DFT results

## Sr2PdGe3 (Fmmm, no. 69)
r2SCAN meta-GGA results
E_form: -0.8 eV/atom

## Hf3Ti2In3 (P63/mcm, no. 193)
r2SCAN meta-GGA results
E_form: -0.2 eV/atom

## Ba2Sn2Bi2As (C2/m, no. 12)
r²SCAN+rVV10 results
E_form: -0.7 eV/atom

## ZnMnP2O7 (P-1)
r²SCAN+U results
E_form: -2.4 eV/atom

## Sb3Te2 (R-3m)
r²SCAN+rVV10 results
E_form: -0.1 eV/atom

## Ag8Zn2Sn (C2/m, no. 12)
r2SCAN meta-GGA results
E_form: 0.1 eV/atom

## TbDyS2Cl2 (Pmm2, no. 25)
r²SCAN+rVV10 results
E_form: -2.5 eV/atom

## Y3Pt7Ag2 (R-3m, no. 166)
r2SCAN meta-GGA results
E_form: -0.9 eV/atom

## Mg3TiPt2 (Fd-3m, no. 227)
r2SCAN meta-GGA results
E_form: -0.8 eV/atom

## Cs2CuNbS4 (Fddd, no. 70)
r²SCAN+rVV10 results
E_form: -1.3 eV/atom

## Sr2ZnSnS5 (Cmc21)
r2SCAN meta-GGA results
E_form: -1.5 eV/atom

## Ti3AuN (Cmcm)
r2SCAN meta-GGA results
E_form: -1.1 eV/atom